Simulation summary

zinc-blende NaCl; GGA-PBE; average ε∞ 2.078; direction-averaged n(0) 1.442; optical anisotropy Δn (ne − no) 0.000 [experiment: NaCl (Fm-3m): electronic permittivity = 2.25 (table mostly at 300 K); NaCl (phase not stated): refractive index = 1.544 (at 530 nm, 298 K, wavelength approximate)]